bare TiN(100), reaction Mo(CO)6 → Mo(CO)5* + CO* at a full inhibitor layer of benzotriazole (bound by benzotriazole → C6H4N3* + ½ H2; 5.0 per nm²), 1.78 nm² cell by optB88-vdW//r2SCAN+rVV10 (remark: not checked against measurements; from a constrained structure, not a true saddle) → ΔE‡ relative to the separated reactants 7.28 eV, E_a from the adsorbed state 7.78 eV, ΔE_TS, inhibited minus uninhibited surface, each at its best site 8.09 eV
bare Ru(0001) surface, reaction Ru(tmm)(CO)3 → C7H5O3Ru* + H* (by C-H scission; Ru(tmm)(CO)3 = tricarbonyl(trimethylenemethane)ruthenium) at a full inhibitor layer of diethyl sulfide (bound by Et2S → C2H5S* + C2H5*; 2.5 per nm²), 1.57 nm² cell by rev-vdW-DF2//r2SCAN+rVV10 (remark: not checked against measurements; from a constrained structure, not a true saddle; the inhibitors move aside, over an unknown barrier; the top may be a constrained point on the way into the layer) → ΔE‡ relative to the separated reactants 0.69 eV, ΔE_TS, inhibited minus uninhibited surface, each at its best site 3.72 eV